DFT results

At the HSE06@PBE level, GeSi5N8 (Pm) (-0.5% biaxial strain in the (010) plane) shows a calculated VBM–CBM gap of 5.6 eV.
According to MACE-MPA-0+D3(BJ) (machine-learned potential), Ba2ZrTiO6 (No. 123) (under biaxial strain of -1% in the (001) plane) has a cell volume per atom of 14 A^3/atom.
At the PET-OMAD-S (machine-learned potential) level, LaPt2B (No. 180) (under biaxial strain of +3% in the (0001) plane) shows an energy difference ΔE with respect to the unstrained lattice of 15.01 meV per atom and a mean in-plane stress (negative in compression) of 4.404 GPa.
At the PBEsol level, cubic SrWO3 shows a ν_VRH of 0.332, a polycrystalline longitudinal elastic wave velocity v_l of 6.137 km/s, a polycrystalline transverse sound velocity of 3.077 km/s and a Debye characteristic temperature from elastic data of 442.2 K.
At the PET-OMat-S+D3(BJ) (machine-learned potential) level, Cs4NaLiSb2Cl12 (No. 139) (uniaxial strain ε = -1% along [001]) shows a cell volume per atom of 30 A^3/atom.
At the PBEsol level, InGa3Al2P6 (No. 8) shows a cell volume per atom of 21 A^3/atom.
At the PBE level, FeCoB2 (No. 11) (remark: doubtful: it includes the strain energy of another functional's geometry) shows a formation energy per atom of -0.4 eV per atom.
At the MACE-MPA-0 (machine-learned potential) level, Mn2RuNbO6 (No. 146) (remark: not the ground state) shows a Hill shear modulus of 48.34 GPa, a Young's modulus E in the Hill approximation of 131.7 GPa, an elastic stiffness coefficient c11 of 258.7 GPa, an elastic stiffness coefficient c12 of 152.1 GPa, an elastic stiffness coefficient c13 of 129.6 GPa and an elastic stiffness coefficient c33 of 161.7 GPa.
According to PBE, a two-dimensional (2D) nanosheet of ZrSSe (in the SnSSe lattice) (remark: without LO-TO splitting) has a maximum zone-center phonon frequency (no LO-TO splitting) of 303 cm^-1.
According to PBE, orthorhombic palladium monogermanide (uniaxial strain ε = -1.5% along [001]) has an energy difference ΔE with respect to the unstrained lattice of 1.214 meV per atom and a σ (uniaxial, tension positive) of -1.288 GPa.
At the r2SCAN level, alpha-GeTe (R3m) (at 1.5 GPa) shows a relative change in volume ΔV/V_0 of -4.167 %.
According to PBEsol, A15 Mo3Ir has a cell volume per atom of 15 A^3/atom.